With LAK on r2SCAN geometries, we obtain for an O atom (bonded to 2 In, 1 Ga and 1 Zn at 1.85 to 2.38 Å) in a-InGaZnO$_{4}$ (low density, 5.24 g/cc) (pristine, quenched model 5) (remark: such values missed their lab check; a learned potential made the glass) a ¹⁷O quadrupole coupling constant (C_Q) of 3.83 MHz.